DFT results

At the vdW-DF-C09 level, a neutral calcium interstitial (Ca_i) in Ca4RhAg3 in R-3m (vs. pure elements, 32 atoms/cell) (remark: doubtful: it includes the strain energy of another functional's geometry) shows a formation energy of 1.9 eV.